crystal  symmetry  system  method  result
AlBPSb  R3m  -  PET-OMAD-S (machine-learned potential)  shear modulus (Hill average) 52.26 GPa; Young's modulus (Hill average) 130.6 GPa; elastic constant C11 163.2 GPa; elastic constant C12 51.98 GPa; elastic constant C13 38.05 GPa; elastic constant C33 200.8 GPa
Ni₂Pd  P3̄m1  -  SevenNet-l3i5 (machine-learned potential)  shear modulus (Hill average) 64.22 GPa; Young's modulus (Hill average) 171.6 GPa; elastic constant C11 275.7 GPa; elastic constant C12 124.5 GPa; elastic constant C13 109.8 GPa; elastic constant C33 328.8 GPa
TiTa2NbO8  Cmmm  -  PET-OMat-S (machine-learned potential)  shear modulus (Hill average) 87.91 GPa; Young's modulus (Hill average) 231.0 GPa; Poisson's ratio (Hill average) 0.314; longitudinal speed of sound in a polycrystal 6.627 km/s; transverse speed of sound in a polycrystal 3.454 km/s; elastic Debye temperature 504.8 K
ordered Sn₀.₁₂₅Si₀.₈₇₅  P4̄3m  -  MACE-MPA-0 (machine-learned potential)  shear modulus (Hill average) 39.59 GPa; Young's modulus (Hill average) 102.2 GPa; elastic constant C11 121.8 GPa; elastic constant C12 61.02 GPa; elastic constant C44 47.27 GPa; Poisson's ratio (Hill average) 0.290
Ti2TaNi6Pt3  Pmm2  -  PET-OMat-S (machine-learned potential)  shear modulus (Hill average) 90.37 GPa; Young's modulus (Hill average) 237.2 GPa; Poisson's ratio (Hill average) 0.313; longitudinal speed of sound in a polycrystal 5.109 km/s; transverse speed of sound in a polycrystal 2.668 km/s; elastic Debye temperature 375.7 K
GaAl₂BSb₄  Pmm2  -  MACE-MPA-0 (machine-learned potential)  shear modulus (Hill average) 23.80 GPa; Young's modulus (Hill average) 62.75 GPa; Poisson's ratio (Hill average) 0.318; Vickers hardness (empirical estimate) 3.595 GPa; longitudinal speed of sound in a polycrystal 4.301 km/s; transverse speed of sound in a polycrystal 2.222 km/s
LiIn3  Pm-3m  on the lattice of YIn3  DFT (PBEsol)  shear modulus (Hill average) 9.91 GPa; Young's modulus (Hill average) 26.80 GPa; elastic constant C11 45.38 GPa; elastic constant C12 22.71 GPa; elastic constant C44 9.06 GPa; Poisson's ratio (Hill average) 0.352
CoAl₅  P4/mmm  -  EAM (force field)  shear modulus (Hill average) 33.60 GPa; Young's modulus (Hill average) 88.64 GPa; elastic constant C11 142.7 GPa; elastic constant C12 55.45 GPa; elastic constant C13 64.77 GPa; elastic constant C33 93.16 GPa